DFT results

Task: estimate the r2SCAN+rVV10 result for an isolated Ni atom on the clean (10-10) surface of wurtzite-phase ZnO (remark: this method missed its lab check on metal adatoms; one such structure, met by chance).
Answer: ΔE_ads relative to the free atom, after incorporation into or rearrangement of the surface -2.858 eV